- Sn<sub>2</sub>CdCaP<sub>4</sub> (I-4): r²SCAN+D3(BJ)-ATM formation energy -0.3 eV/atom
- LuNaAs<sub>2</sub>O<sub>7</sub> (C2): SevenNet-l3i5 (machine-learned potential) formation energy -2.0 eV/atom
- AsPO<sub>2</sub>F<sub>6</sub> (P-1): SevenNet-l3i5+D3(BJ) (machine-learned potential) formation energy -2.2 eV/atom
- Mo3Rh2Ni (P-6m2): MACE-MPA-0 (machine-learned potential) formation energy 0.0 eV/atom
- NaCs<sub>3</sub>Fr<sub>2</sub>H<sub>6</sub> (Cm): DFT (PBEsol) formation energy -0.1 eV/atom
- Nb10GaGe (C2/m): r2SCAN meta-GGA formation energy -0.2 eV/atom
- Cu<sub>3</sub>Co (R-3m): r2SCAN meta-GGA formation energy 0.1 eV/atom
- YCsS<sub>2</sub> (P6<sub>3</sub>/mmc): SevenNet-l3i5 (machine-learned potential) formation energy -1.8 eV/atom
- Al<sub>6</sub>VNb (P4/mmm): HSE06 hybrid DFT formation energy -0.4 eV/atom
- Na<sub>2</sub>GeSeTe (P2<sub>1</sub>/m): DFT (PBEsol) formation energy -0.6 eV/atom
- TaBaO<sub>3</sub> (Pm-3m): MACE-MPA-0 (machine-learned potential) formation energy -3.0 eV/atom
- PdK<sub>2</sub>O<sub>2</sub> (Cmc2<sub>1</sub>): HSE06 hybrid DFT (remark: doubtful: it includes the strain energy of another functional's geometry) formation energy -1.1 eV/atom